Computed values

BiNi4O8 (R-3) by r2SCAN+U => bulk-to-shear modulus ratio 1.75, longitudinal sound velocity 5.83 km/s, shear-wave speed cs 3.32 km/s, mean sound velocity vm 3.69 km/s, Debye temperature θD 489 K, minimal lattice thermal conductivity (k_min) 1.4 W/(m·K)
LaY3B24 (P4/mmm) by DFT-r2SCAN (remark: metallic, and in good metals electrons carry most of the heat) => bulk-to-shear modulus ratio 1.83, longitudinal sound velocity 8.80 km/s, shear-wave speed cs 4.95 km/s, mean sound velocity vm 5.51 km/s, Debye temperature θD 764 K, minimal lattice thermal conductivity (k_min) 2.3 W/(m·K)
C3H3KO3 (P21/c) by r2SCAN+rVV10 => bulk-to-shear modulus ratio 2.68, longitudinal sound velocity 3.80 km/s, shear-wave speed cs 1.90 km/s, mean sound velocity vm 2.13 km/s, Debye temperature θD 276 K, minimal lattice thermal conductivity (k_min) 0.80 W/(m·K)
SrCo2Ga2 (I4/mmm) by DFT-r2SCAN (remark: metallic, and in good metals electrons carry most of the heat) => bulk-to-shear modulus ratio 1.50, longitudinal sound velocity 4.10 km/s, shear-wave speed cs 2.44 km/s, mean sound velocity vm 2.70 km/s, Debye temperature θD 304 K, minimal lattice thermal conductivity (k_min) 0.72 W/(m·K)